Computed values

Formula; Space group; Case; Method; Result
barium metasilicate; R3̄m, #166; (112̄0)-plane biaxial strain: +1.2%; PET-OMat-S (machine-learned potential); "energy relative to the unstrained cell 3.279 meV/atom; mean in-plane stress, positive in tension 3.497 GPa"
rubidium lead cadmium selenide (Rb₂PbCd₂Se₄); C2/m, #12; uniaxial strain ∥ [010]: +2%; DFT-r2SCAN; "energy relative to the unstrained cell 1.664 meV/atom; uniaxial stress, positive in tension 0.841 GPa"
sodium silver zirconium selenide (NaAg₃ZrSe₄); P4̄3m, #215; (111)-plane biaxial strain: +1%; DFT-r2SCAN; "energy relative to the unstrained cell 0.570 meV/atom; mean in-plane stress, positive in tension 0.328 GPa"
10H-carborundum; P3m1, #156; uniaxial strain ∥ [0001]: +0.5%; Tersoff (force field); "energy relative to the unstrained cell 0.425 meV/atom; uniaxial stress, positive in tension 2.626 GPa"